First-principles data

r2SCAN+rVV10 run on Na3TaSe4 [Pmn21] finished: calculated bandgap = 2.55 eV